Computed values

formula & space group & system & theory & remark & result \\
\hline
ZrSnO4 & Cmmm & - & PBEsol & - & computed smallest direct gap 2.148 eV \\
rhombohedral Pt$_{3}$Mg$_{2}$Si & R$\bar{3}$m & - & PBEsol & - & ΔH$_{f}$ -0.84 eV atom⁻¹ \\
orthorhombic ordered Ba$_{0.25}$Sr$_{0.75}$O$_{2}$ & Imm2 & - & r2SCAN & - & highest zone-center phonon frequency of the computed cell 914.3 cm-1 \\
I8BrCl3 & P1 & - & HSE06+D3(BJ) & - & computed E$_{g}$ 2.37 eV \\
ScTaGa & P4/nmm & - & r2SCAN & - & ΔH$_{f}$ -0.45 eV atom⁻¹ \\
trigonal MoV$_{5}$ & P$\bar{3}$m1 & +1.2% isotropic strain within the (0001) plane & PET-OMAD-S (machine-learned potential) & without LO-TO splitting & highest optical phonon frequency at Γ 291 cm-1 \\
rhombohedral RhCe$_{2}$ & R$\bar{3}$m & - & TM & - & cell volume per atom 23.0 Å³ per atom \\
Pb3SnS4 & R-3m & - & TASK & - & computed E$_{g}$ 1.07 eV \\